First-principles data

[DFT-r2SCAN] an O vacancy near the interface of amorphous SiO2 on amorphous InGaZnO4, 3.1 Å into the amorphous InGaZnO4 from interface 2, at a site bonded to 1 Ga + 1 In + 1 Zn (remark: one site in one model; shallow levels aren't counted; a lower structure may be missing): stable charge with the Fermi level at the VBM of amorphous InGaZnO4 = 2 e, stable charge with the Fermi level at the CBM of amorphous InGaZnO4 = 0.00 e